The fluorine–hafnium complex (F_O–Hf_Al) in alpha-alumina [R-3c] (charge -1, spin 1/2, about C1 symmetry, nucleus: Al with 5 O at 1.89 to 2.05 Å, 3.05 Å from the atom with the most spin) was studied in hybrid DFT (HSE06), where its ²⁷Al quadrupolar coupling constant equals -9.78 MHz, its quadrupole asymmetry parameter equals 0.21, its net spin within the atom's Voronoi cell equals -0.007 electrons, its Ns↑ − Ns↓ in the atom's PAW sphere equals -0.010 electrons, its p-projected spin magnetization within the atom's PAW sphere equals -0.006 electrons and its Nd↑ − Nd↓ in the atom's PAW sphere equals 0.001 electrons.

Si on Al's site next to a vacancy of Al in wurtzite AlN [P63mc] (charge -1, spin 1/2, about C1 symmetry, nucleus: Al with 4 N at 1.86 to 1.89 Å, 1.88 Å from the atom with the most spin) was studied in DD-PBE0 on HSE06 geometries, where its ²⁷Al quadrupolar coupling constant equals -4.41 MHz and its net spin within the atom's Voronoi cell equals 0.003 electrons.

Within r²SCAN on HSE06 geometries, Al on Si's site next to a vacancy of O in ZrSiO4 [I41/amd] (charge 0, spin 1/2, about Cs symmetry, nucleus: Al with 3 O at 1.71 to 1.72 Å, part of the defect and with the most spin) is found to have a ²⁷Al quadrupolar coupling constant of 13.4 MHz and a net spin within the atom's Voronoi cell of 0.392 electrons.

The aluminum–sulfur complex (Al_Hf–S_O) in monoclinic hafnium oxide [P21/c] (charge 0, spin 1/2, on the O site with 3 Hf at a mean 2.08 Å, about C1 symmetry, nucleus: Al with 4 O at 1.76 to 2.09 Å and 1 S at 2.25 Å, part of the defect, 2.25 Å from the atom with the most spin) was studied in r²SCAN on HSE06 geometries (remark: this charge is never the stable one), where its ²⁷Al quadrupolar coupling constant equals -7.14 MHz and its net spin within the atom's Voronoi cell equals -0.003 electrons.

Within hybrid DFT (HSE06), the aluminum–lanthanum complex (Al_Zr–La_Hf) in HZO [Pc] (polar orthorhombic phase, Hf and Zr in alternate (001) planes, charge -1, spin 1/2, about C1 symmetry, nucleus: Al with 5 O at 1.84 to 1.99 Å, part of the defect, 1.88 Å from the atom with the most spin) (remark: this charge is never the stable one) is found to have a ²⁷Al quadrupolar coupling constant of 3.78 MHz, a quadrupole asymmetry parameter of 0.66, a net spin within the atom's Voronoi cell of -0.005 electrons, a Ns↑ − Ns↓ in the atom's PAW sphere of -0.001 electrons, a p-projected spin magnetization within the atom's PAW sphere of -0.002 electrons and a Nd↑ − Nd↓ in the atom's PAW sphere of -0.001 electrons.

Within PBEsol on HSE06 geometries, the aluminum–oxygen complex (Al_C–O_C) in carbon [Fd-3m] (charge -2, spin 1/2, about C1 symmetry, nucleus: Al with 1 O at 1.64 Å and 4 C at 1.81 to 2.21 Å, part of the defect, 2.5 Å from the atom with the most spin) is found to have a ²⁷Al quadrupolar coupling constant of -13.9 MHz and a net spin within the atom's Voronoi cell of 0.010 electrons.